Within LAK ΔSCF on r2SCAN geometries, a Hf atom (bonded to 7 O at 2.02 to 2.32 Å; 3.1 Å from the defect's centre; 3.1 Å into the amorphous HfO2 from the electrode's outer plane) at Al on N's site (0.7 Å outside the electrode's outer plane) in a stack of TiN(001)–amorphous HfO2–TiN(001) junction with O added at an areal density of 5.2 nm⁻² (remark: atoms' shifts narrowly missed their lab check; one small model of the interface; the stack has a lower, rebuilt form; includes a wider rearrangement of the stack; atoms move off their sites; the shift's zero is unsure by a few tenths of an eV; the frozen core made Hf's shifts 21% too large in test molecules) is found to have a core-level Hf 4f binding-energy shift (relative to the mean line 3 to 5.5 Å from the metal in the amorphous HfO2 without the defect) of 0.22 eV.
an isolated system of one neutral silicon atom and one neutral ruthenium atom (CM-frame energies, classical scattering off the repulsive wall of the lowest electronic state found) was studied in scalar-relativistic MP2 (remark: not checked against measurements; far from CCSD(T), as second order isn't enough), where its momentum-transfer cross section (at 100 eV) equals 3.57 Å², its momentum-transfer cross section (at 300 eV) equals 2.24 Å², its momentum-transfer cross section (at 1000 eV) equals 1.12 Å² and its momentum-transfer cross section (at 3000 eV) equals 0.539 Å².
the Mo-terminated A15 Mo3Si(001) / 2.8 O atoms per nm² / Mo2Si-terminated A15 Mo3Si(001) junction (layers listed bottom to top, close-packed directions aligned) was studied in RPBE (remark: the same calculation in r2SCAN missed its lab check; an idealized interface), where its work of separation (at the weakest cut) equals 3.09 J/m².
Within DD-RSH-CAM, a Cd dopant on a C site in 4H-SiC (site 2b, first coordination shell 4 × Si, average site–Si distance 1.88 Å) is found to have a transition level above valence band (+1/0) of 2.02 eV, a transition level below conduction band (+1/0) of 1.32 eV, a transition level above valence band (0/-1) of 2.76 eV and a transition level below conduction band (0/-1) of 0.58 eV.
Within r2SCAN+rVV10, Hf(NEtMe)4 adsorbed on amorphous InGaZnO4 with 6.9 OH per nm² (non-dissociative adsorption, θ = 0.43 nm⁻²) (remark: not checked against measurements; one small patch, and a learned potential made the glass; the surface is metastable, as it has a lower form; at best metastable, as a reacted form is lower in r2SCAN+rVV10) is found to have an adsorption energy (negative if bound) of -2.59 eV.
Within ωB97X-D3(BJ), gaseous V(OMe)⁺ (quartet, cation of: methoxovanadium) is found to have a Hirshfeld charge on the V atom of 0.97 e, a Hirshfeld charge on the methoxo ligand of 0.03 e, a Hirshfeld spin population on the V atom of 3.05 and a Hirshfeld spin population on the methoxo ligand of -0.06.
the reaction CH3C(CH2)(O)C(CH2)CH2* → CH3C(CH2)(O)C(CH)CH2* + H* on Ru(10-11) was studied in harmonic transition-state theory on optB88-vdW//rev-vdW-DF2 (remark: the same calculation in rev-vdW-DF2 missed its lab check on barriers), where its log10 of the forward rate constant in s⁻¹ (200 °C) equals 8.4, its log10 of the forward rate constant in s⁻¹ (300 °C) equals 9.2, its log10 of the forward rate constant in s⁻¹ (400 °C) equals 9.8 and its log10 of the backward rate constant in s⁻¹ (300 °C, per site at unit coverages) equals 6.5.
A surface O atom (bonded to H and Zn; accepting an H bond from O; 0.2 Å above the adsorbate-free surface's top heavy atom) beside the adsorbed product of the step O-H* + ZrCl4 → O-ZrCl3* + HCl on hydroxylated wurtzite ZnO(0001) (5.6 bridging OH/nm²) (surface coverage 0.92 nm⁻²) was studied in r2SCAN+rVV10 (remark: the slab has an unscreened polarization field; the product may have lower forms), where its bond length O-H equals 0.96 Å, its bond length O-Zn equals 1.95 Å and its hydrogen-bond length from H to its acceptor (accepted from O) equals 1.61 Å.
an isolated system of one neutral yttrium atom and one neutral thallium atom (lowest state found, positive when the dipole vector (− to +) points toward Tl) was studied in scalar-relativistic r2SCAN, where its dipole moment (2.4 Å apart) equals -1.19 D and its dipole moment (2.6 Å apart) equals -1.39 D.
Within rev-vdW-DF2, Mo(NH3)(PF3)5 adsorbed on the Mo/N-terminated (001) surface of β-Mo2N is found to have a net Bader charge on the adsorbate of -0.27 e, a work function change on adsorption (one adsorbate per 1.62 nm²) of 0.26 eV and a highest harmonic wavenumber of the adsorbate of 3388 cm-1.
Within HSE06 + transition-state theory with a kT/h prefactor, a Si dangling bond back-bonded to two Si atoms and one O atom near the interface of a Si(001)/SiO2/La-doped HfO2 stack (0.5 Å into the Si from interface 1, the upper (001) face of Si against SiO2, total charge 0, reaction: Si• + H2 → Si-H + H) (remark: one path at one site in one model; the released atom ends up bonded, not free; may include a change elsewhere in the stack; this method missed its lab check) is found to have a log10 of the zero-point-corrected forward rate per second (at 125 °C) of 2.7 and a log10 of the zero-point-corrected forward rate per second (at 400 °C) of 7.1.
The H–C complex (H_i–C_Si) in beta-Si3N4 (space group P63/m) (charge -3, C1 symmetry, local vibrational mode: the 3rd highest of 3 found about its light atoms, a bend or wag of H across its bond to C) was studied in RPBE at r2SCAN's lattice (remark: further local modes may be missing), where its harmonic wavenumber equals 1230 cm-1.
Within PBEsol on r2SCAN geometries, the model's 2 O atoms bonded to three W in the amorphous SiO2 in a stack of W(110)/a-SiO2/W(110) stack with 1.8 extra O atoms per nm² (remark: atoms' shifts narrowly missed their lab check; one small model of the interface; the stack has a lower, rebuilt form; the shift's zero is unsure by a few tenths of an eV) is found to have a mean initial-state O 1s binding-energy shift (relative to the mean line 3 to 5.5 Å from the metal in the amorphous SiO2) of 0.52 eV, a lowest initial-state O 1s binding-energy shift (relative to the mean line 3 to 5.5 Å from the metal in the amorphous SiO2) of 0.48 eV and a highest initial-state O 1s binding-energy shift (relative to the mean line 3 to 5.5 Å from the metal in the amorphous SiO2) of 0.56 eV.
Within r²SCAN, wurtzite GaN doped with 8.33% Er on the cation sites (stress-free, one Ga44Er4N48 SQS, homogeneous ferroelectric reversal along the path through the layered-hexagonal nonpolar reference) (remark: not checked against measurements) is found to have a switching barrier of 423.7 meV per formula unit, an energy of the reversed state relative to the start, with the dopants left in place of 0.2 meV per formula unit and a spontaneous polarization (half the charge switched along c) of 127.3 μC/cm².
Within HSE06 + Boltzmann transport with a constant relaxation time, SrAg2Ge2 (space group I4/mmm) (structure optimized with r2SCAN) (remark: the same calculation in r2SCAN missed its lab check on Hall coefficients for a constant mean free path; a component's sign depends on the scattering that is assumed) is found to have an ordinary weak-field Hall coefficient at 295 K (negative if electron-like) (field along a) of -1.02 ×10⁻¹⁰ m³/C, an ordinary weak-field Hall coefficient at 295 K (negative if electron-like) (field along c) of -0.683 ×10⁻¹⁰ m³/C and an ordinary weak-field Hall coefficient at 295 K (negative if electron-like) (averaged over directions) of -0.911 ×10⁻¹⁰ m³/C.
Within transition-state theory on PBEsol, a single Rh adatom at a B-type step on Rh(111) with Si in every other edge site (remark: the same calculation in r2SCAN+rVV10 missed its lab check on barriers; the added element's arrangement is assumed; the prefactor is assumed, and may be tenfold off) is found to have a rate per path of descending the step by exchange (25 °C) of 2.8e+08 s⁻¹, a rate per path of descending the step by exchange (100 °C) of 1.7e+09 s⁻¹, a rate per path of descending the step by exchange (250 °C) of 1.3e+10 s⁻¹ and a rate per path of descending the step by exchange (400 °C) of 4.2e+10 s⁻¹.